Calculated properties

Q: What does r2SCAN meta-GGA give for hexagonal Ti$_{3}$Mn$_{3}$SiAs$_{2}$ [#189]?
A: The magnitude of e²qQ/h at the As site is 16.0 MHz and the highest As NQR frequency is 7.98 MHz.

Q: What does r2SCAN meta-GGA give for monoclinic TaPd$_{2}$Pt$_{8}$ [#12]?
A: The magnitude of e²qQ/h at the Pd site is 18.6 MHz and the highest Pd NQR frequency is 5.49 MHz.

Task: estimate the r²SCAN+U result for MgCoSi$_{2}$O$_{6}$ orthopyroxene.
Answer: magnitude of e²qQ/h at the Co site 91.0 MHz and highest Co NQR frequency 19.4 MHz

Q: What does r2SCAN meta-GGA give for tetragonal VMoRh$_{6}$ [#123]?
A: The magnitude of e²qQ/h at the Mo site is 0.030 MHz and the highest Mo NQR frequency is 0.009 MHz.

Q: What does r²SCAN+U give for RbVF4·2H2O [C2/c]?
A: The magnitude of e²qQ/h at the V site is 10.6 MHz, the highest V NQR frequency is 2.27 MHz, the zz component of the O electric-field-gradient tensor in its principal axis system is -12.3 ×10²¹ V/m², the EFG asymmetry parameter η at the O site is 0.71, the magnitude of e²qQ/h at the O site is 7.59 MHz and the highest O NQR frequency is 2.11 MHz.

Task: estimate the r2SCAN meta-GGA result for Ca3Al2Si3O12 [Ia-3d].
Answer: magnitude of e²qQ/h at the Al site 3.47 MHz, highest Al NQR frequency 1.04 MHz, zz component of the Si electric-field-gradient tensor in its principal axis system -1.37 ×10²¹ V/m², EFG asymmetry parameter η at the Si site 0.00, zz component of the O electric-field-gradient tensor in its principal axis system 7.12 ×10²¹ V/m² and EFG asymmetry parameter η at the O site 0.37

Task: estimate the r2SCAN meta-GGA result for tetragonal V$_{5}$CrGa$_{2}$ [#139].
Answer: magnitude of e²qQ/h at the Ga site 17.0 MHz and highest Ga NQR frequency 8.52 MHz

Task: estimate the r2SCAN meta-GGA result for monoclinic TiNbIn [#12].
Answer: magnitude of e²qQ/h at the Nb site 68.9 MHz, highest Nb NQR frequency 11.5 MHz, zz component of the In electric-field-gradient tensor in its principal axis system -12.8 ×10²¹ V/m², EFG asymmetry parameter η at the In site 0.08, magnitude of e²qQ/h at the In site 239 MHz and highest In NQR frequency 39.8 MHz

Task: estimate the r2SCAN meta-GGA result for ZrNiPd [C2/m].
Answer: magnitude of e²qQ/h at the Ni site 23.2 MHz, highest Ni NQR frequency 11.8 MHz, zz component of the Pd electric-field-gradient tensor in its principal axis system -6.48 ×10²¹ V/m², EFG asymmetry parameter η at the Pd site 0.14, magnitude of e²qQ/h at the Pd site 103 MHz and highest Pd NQR frequency 30.9 MHz

Q: What does r2SCAN meta-GGA give for tetragonal Ni$_{2}$CuZn [#123]?
A: The magnitude of e²qQ/h at the Cu site is 3.77 MHz, the highest Cu NQR frequency is 1.88 MHz, the zz component of the Zn electric-field-gradient tensor in its principal axis system is 0.63 ×10²¹ V/m², the EFG asymmetry parameter η at the Zn site is 0.00, the magnitude of e²qQ/h at the Zn site is 1.85 MHz and the highest Zn NQR frequency is 0.556 MHz.

Q: What does r²SCAN+U+rVV10 give for monoclinic (NH$_{4}$)$_{2}$MoCl$_{6}$ [#12]?
A: The magnitude of e²qQ/h at the Mo site is 7.30 MHz and the highest Mo NQR frequency is 2.19 MHz.

Task: estimate the r²SCAN+U+rVV10 result for orthorhombic LiIn$_{2}$VCl$_{5}$ [#36].
Answer: magnitude of e²qQ/h at the V site 0.886 MHz and highest V NQR frequency 0.190 MHz

Q: What does r2SCAN meta-GGA give for tetragonal Zr$_{4}$NiPd [#124]?
A: The magnitude of e²qQ/h at the Ni site is 7.25 MHz, the highest Ni NQR frequency is 3.63 MHz, the zz component of the Pd electric-field-gradient tensor in its principal axis system is -8.04 ×10²¹ V/m², the EFG asymmetry parameter η at the Pd site is 0.00, the magnitude of e²qQ/h at the Pd site is 128 MHz and the highest Pd NQR frequency is 38.5 MHz.

Q: What does r2SCAN meta-GGA give for hexagonal LaPdGa [#189]?
A: The magnitude of e²qQ/h at the Ga site is 16.8 MHz and the highest Ga NQR frequency is 8.39 MHz.

Q: What does r2SCAN meta-GGA give for hexagonal Nb$_{3}$Sb$_{2}$S$_{6}$ [#193]?
A: The magnitude of e²qQ/h at the Sb site is 379 MHz and the highest Sb NQR frequency is 114 MHz.

Task: estimate the r²SCAN+rVV10 result for rhombohedral SrZnAsI [#166].
Answer: magnitude of e²qQ/h at the Zn site 2.12 MHz, highest Zn NQR frequency 0.635 MHz, zz component of the As electric-field-gradient tensor in its principal axis system -5.50 ×10²¹ V/m², EFG asymmetry parameter η at the As site 0.00, magnitude of e²qQ/h at the As site 41.4 MHz and highest As NQR frequency 20.7 MHz